Simulation summary

- near-interface Ge dangling bond with three Ge back-bonds at GeO₂/Ge(001), 0.9 Å into the Ge from interface 1, total charge +1, reaction: Ge-H + H on an anion → bare Ge + H2: r²SCAN (remark: one path at one site in one model; the end is hardly a minimum; a lower spin state wasn't relaxed; not checked against measurements) E_FS relative to isolated DB⁰ + H₂(g) + h⁺ at the Ge VBM 0.55 eV